At the HSE06 level, interstitial Ru in 4H-SiC (P63mc) (4H polytype, charge -1, spin 1/2, about C1 symmetry, nucleus: Ru with 4 C at 2.00 to 2.17 Å and 6 Si at 2.16 to 2.48 Å, part of the defect and with the most spin) (remark: transition-metal guests' couplings missed their lab check; the orbital term is left out, and may be large) shows a one third of the trace of the ¹⁰¹Ru hyperfine tensor of 39.2 MHz and a ¹⁰¹Ru anisotropic hyperfine constant b (A∥ = a + 2b) of -16.9 MHz. According to HSE06, a Ru dopant on a Ga site in GaP (charge -1, spin 1, about C3v symmetry, nucleus: Ru with 4 P at 2.27 to 2.32 Å, part of the defect and with the most spin) (remark: transition-metal guests' couplings missed their lab check; the ground state is unsure; the orbital term is left out, and may be large) has a one third of the trace of the ¹⁰¹Ru hyperfine tensor of 36.6 MHz and a ¹⁰¹Ru anisotropic hyperfine constant b (A∥ = a + 2b) of 17.8 MHz. According to PBEsol on HSE06 geometries, Ru on Al's site in α-Al2O3 (R-3c) (charge -2, spin 1/2, about C1 symmetry, nucleus: Ru with 6 O at 2.10 to 2.30 Å, part of the defect and with the most spin) (remark: transition-metal guests' couplings missed their lab check; this charge is never the stable one; the orbital term is left out, and may be large) has a one third of the trace of the ¹⁰¹Ru hyperfine tensor of 12.1 MHz and a ¹⁰¹Ru anisotropic hyperfine constant b (A∥ = a + 2b) of -34.0 MHz.